First-principles data

crystal, symmetry, theory, "single-axis rms displacement u_rms (Nd, 298 K) [angstrom]", "single-axis rms displacement u_rms (Mg, 298 K) [angstrom]", "single-axis rms displacement u_rms (Sn, 298 K) [angstrom]", "single-axis rms displacement u_rms (O, 298 K) [angstrom]"
Nd₂MgSnO₆, P2₁/c, r2SCAN, 0.068, 0.069, 0.056, 0.079